Compound  Symmetry  Functional  C44 [GPa]  C55 [GPa]  C66 [GPa]
La3CuO2S3  Pnma  r2SCAN meta-GGA  46.8  34.8  39.7